DFT results

According to DFT-r2SCAN, Ti8W7 (space group P42/mnm) has a magnetic moment of 0.00 μB per atom.